First-principles data

We ran DFT (PBEsol) on GeLa2MgO6 [R-3, No. 148] (biaxially strained by -2% in the (0001) plane) (remark: doubtful) and found that its hole mass (harmonic mean over directions) is 1.683 m_e.

When AuLa2LiO2Te2 [P-4m2, No. 115] (fixed LiLa2AuO2Se2 cell) is calculated with DFT (PBEsol), the hole mass (harmonic mean over directions) is 0.322 m_e, the shear modulus (Hill average) is 40.75 GPa, the Young's modulus (Hill average) is 108.7 GPa, the elastic constant C11 is 189.8 GPa and the elastic constant C12 is 88.93 GPa.

When SnS2 [R-3m] (at 2 GPa) is calculated with rev-vdW-DF2, the hole mass (harmonic mean over directions) is 0.642 m_e.

When Zn5Se4Te [R3m] is calculated with BEEF-vdW, the hole mass (harmonic mean over directions) is 0.273 m_e.

We ran MVS on Ca2Ta2O7 (calcium pyrotantalate) [Fd-3m, No. 227] and found that its hole mass (harmonic mean over directions) is 1.714 m_e.

When B3N4Sc [Amm2, No. 38] is calculated with MS1, the hole mass (harmonic mean over directions) is 1.146 m_e.

We ran DFT (r2SCAN) on InLa4O12Sc3 [P-1, No. 2] (remark: doubtful) and found that its hole mass (harmonic mean over directions) is 1.341 m_e.

When H8N2Si2 [P21/c, No. 14] (pressurized to 2 GPa) is calculated with HSE06+D3 (remark: doubtful), the hole mass (harmonic mean over directions) is 2.581 m_e.

When InLi2SScSe3 [P1, No. 1] is calculated with DFT (PBEsol), the hole mass (harmonic mean over directions) is 1.084 m_e.

When Mg2Pb3S3Se2 [Imm2, No. 44] (pressurized to 2 GPa) is calculated with DFT (PBEsol), the hole mass (harmonic mean over directions) is 0.232 m_e.

We ran LAK on C26H10F2N4S2 [P-1, No. 2] (pressurized to 1 GPa) (remark: doubtful) and found that its hole mass (harmonic mean over directions) is 1.697 m_e.

We ran TASK on LiAlSe2 (lithium aluminum selenide) [I-42d, No. 122] (uniaxial strain ∥ [100]: -1.6%) and found that its hole mass (harmonic mean over directions) is 0.701 m_e.